DFT results

TaNiGe in No. 129; r²SCAN; net spin moment 0.00 Bohr magnetons per atom
Ca₅Zn₂Al in No. 140; r²SCAN; net spin moment 0.00 Bohr magnetons per atom
KCuZnF₆ in No. 74; r²SCAN; net spin moment 0.00 Bohr magnetons per atom
HfVGa in No. 139; r²SCAN; net spin moment 0.00 Bohr magnetons per atom
Ti₂Mo in No. 12; r²SCAN; net spin moment 0.00 Bohr magnetons per atom
SrMnTa₂N₄ in No. 63; r²SCAN; net spin moment 0.00 Bohr magnetons per atom
SrZnF₆ in No. 2; r²SCAN; net spin moment 0.25 Bohr magnetons per atom
SrFe4Am3O12 in Pm; r2SCAN+U; net spin moment 0.85 Bohr magnetons per atom
La₂Pt₃Al₉ in No. 15; r²SCAN; net spin moment 0.05 Bohr magnetons per atom
Sc₄CoSn in No. 15; r²SCAN; net spin moment 0.00 Bohr magnetons per atom
BaSrCuO₄ in No. 107; r²SCAN; net spin moment 0.00 Bohr magnetons per atom
Zr₃NbFe₄ in No. 123; r²SCAN; net spin moment 0.00 Bohr magnetons per atom
Rb₃Ca₂NpS₆ in No. 12; r2SCAN+rVV10; net spin moment 0.17 Bohr magnetons per atom
BaMnH2Cl8 in C2/m; r2SCAN+U+rVV10; net spin moment 0.00 Bohr magnetons per atom
YMgFe₂O₆ in No. 1; r2SCAN+U; net spin moment 0.00 Bohr magnetons per atom
FeNi3Zn in C2/m; r²SCAN; net spin moment 0.91 Bohr magnetons per atom
BaMn₂(P₂O₇)₂ in No. 2; r2SCAN+U; net spin moment 0.00 Bohr magnetons per atom
Tl₂NiRh₃F₁₂ in No. 166; r2SCAN+U; net spin moment 0.06 Bohr magnetons per atom
Mg₅Ti₁₃O₃₀ in No. 8; r2SCAN+U; net spin moment 0.04 Bohr magnetons per atom
Y₂Co₃NiP₄ in No. 115; r²SCAN; net spin moment 0.00 Bohr magnetons per atom
Pb₂FeIrO₈ in No. 65; r²SCAN; net spin moment 0.00 Bohr magnetons per atom
PuTaO₄ in No. 13; r²SCAN; net spin moment 0.00 Bohr magnetons per atom
Cr₄Mn₃ in No. 139; r²SCAN; net spin moment 0.00 Bohr magnetons per atom
Na₃GaCr₂Se₆ in No. 12; r²SCAN; net spin moment 0.50 Bohr magnetons per atom
Rb₃Pd₂Br₇ in No. 139; r2SCAN+rVV10; net spin moment 0.00 Bohr magnetons per atom
V₄GaAlN₂ in No. 187; r²SCAN; net spin moment 0.00 Bohr magnetons per atom
Y₄CoPt₃ in No. 25; r²SCAN; net spin moment 0.16 Bohr magnetons per atom
KAc₂RuO₅ in No. 127; r²SCAN; net spin moment 0.00 Bohr magnetons per atom
Cu₂VO₃(AsO₄) in No. 8; r2SCAN+U; net spin moment 0.00 Bohr magnetons per atom
Rb₂KPdO₂ in No. 58; r2SCAN+rVV10; net spin moment 0.00 Bohr magnetons per atom
Fe₅GeB₂ in No. 140; r²SCAN; net spin moment 1.46 Bohr magnetons per atom
Ti3MnRh2Al3 in P-62m; r²SCAN; net spin moment 0.00 Bohr magnetons per atom